c-C5H5(a) → c-[CCHCHCHCH](a) + H(a) on Ru(0001); r2SCAN+rVV10//rev-vdW-DF2 (remark: not checked against measurements); reaction energy with each species adsorbed separately 0.28 eV
HI(a) + O(a) → OH(a) + I(a) on Mo(111); r2SCAN+rVV10//rev-vdW-DF2 (remark: not checked against measurements); reaction energy with each species adsorbed separately -2.03 eV
low-cristobalite SiO₂(101) with 4.9 single silanol groups per square nanometre, reaction O-Hf(NEtMe)3* + H → O-Hf(NEtMe)2* + HNEtMe (ligand's removal by a hydrogen atom; following O-H* + Hf(NEtMe)4 → O-Hf(NEtMe)3* + HNEtMe; the grafted Hf is bonded to one O and one OH of the surface), 1.63 nm² cell; RPBE//r2SCAN+rVV10 (remark: not checked against measurements); overall reaction energy, from separated reactants to separated products -0.86 eV